HSE06 gives Sc3Ni2RhSn3 [P-62m] a calculated E_gap of 0.00 eV.
r2SCAN gives LaNiCuGe2 [P4/nmm] a formation enthalpy of -0.67 eV per atom.